First-principles data

Q: What does GW (G0W0 from r²SCAN) give for ordered Mg0.125Zn0.875O (P3m1)?
A: The VBM quasiparticle weight Z is 0.76 and the Z_CBM is 0.83.

Task: estimate the r²SCAN+U result for Fr3VCl6·4H2O (Immm).
Answer: V magnetic moment 1.54 μ_B

Task: estimate the r²SCAN result for MgCoAl3 (Pnma).
Answer: ⟨V_Bader⟩(Mg) 7.3 Å³, ⟨V_Bader⟩(Co) 32.3 Å³ and ⟨V_Bader⟩(Al) 13.6 Å³

Task: estimate the r²SCAN result for Sc5MgRu6 (Immm).
Answer: width of the energy range where the principal components of Re ε differ in sign 0.00 eV and average interband dielectric loss factor ε″ over the 800–2500 nm band 30

Task: estimate the r²SCAN result for Bi(HSO4)3 (P63).
Answer: convex hull distance ΔE_hull 0.0 meV/atom, E_coh per atom 4.07 eV/atom, theoretical density 3.73 g/cm3 and formation energy with SOC -1.285 eV/atom

Task: estimate the r²SCAN+rVV10 result for BeC4O4·4H2O (Cmcm).
Answer: mean net atomic charge of Be from Bader analysis 1.77 e, mean net atomic charge of H from Bader analysis 0.67 e, mean net atomic charge of C from Bader analysis 0.86 e and mean net atomic charge of O from Bader analysis -1.32 e

Q: What does r²SCAN+rVV10 give for Ta2NbTe6 (C2/m)?
A: The average interband dielectric loss factor ε″ over the 800–2500 nm band is 18.

Q: What does r²SCAN give for CaY5Pd6 (Immm)?
A: The unscreened Drude ħω_p is 5.28 eV, the minimum unscreened plasma energy over polarizations is 4.93 eV, the first (lowest) plasmon energy is 10.20 eV, the plasmonic FOM (−Re ε/Im ε) at 633 nm is 0.88, the solar absorptance of an opaque sample is 38 % and the daylight transmission at 10 nm thickness is 50 %.

Task: estimate the r²SCAN result for TiPd3In (C2/m).
Answer: maximum ρλ over the transport axes 36.2 ×10⁻¹⁶ Ω m²

Task: estimate the r²SCAN result for Pt3Cd2Ga (R-3m).
Answer: shortest Pt–Ga bond length 2.52 angstrom and shortest Cd–Cd distance 2.87 angstrom

Task: estimate the r²SCAN result for SrZnAl (Pnma).
Answer: plasma frequency ωp 3.47 eV, rms electron group velocity at EF 4.17 ×10⁵ m/s, ρλ 19.0 ×10⁻¹⁶ Ω m², minimum plasma frequency 2.66 eV, max. plasma freq. 4.19 eV and product of resistivity and electron mean free path along the most favourable axis 13.3 ×10⁻¹⁶ Ω m²

Q: What does r²SCAN give for Ca2RhZn (P21/m)?
A: The cell volume per atom is 23.9 Å^3/atom.

Task: estimate the r²SCAN result for Ba2ZnGe3 (Fmmm).
Answer: lightness (L*) 71, colour parameter a* -5, b* (CIELAB color) 3 and chroma in the CIE L*a*b* colour space 6

Task: estimate the r²SCAN+rVV10 result for La4SnSbO (Cmcm).
Answer: maximum ρλ over the transport axes 54.8 ×10⁻¹⁶ Ω m² and degree of spin polarization of the current 11 %

Q: What does HSE give for Ga3O3N (Pm)?
A: The calculated minimum direct band gap is 2.58 eV and the calculated Eg (with SOC) is 2.54 eV.

Task: estimate the r²SCAN result for antiperovskite Mn3InN (Pm-3m).
Answer: reflectivity at 450 nm 43 %, reflectivity at 550 nm 42 %, reflectivity at 633 nm 45 % and reflectivity at 650 nm 46 %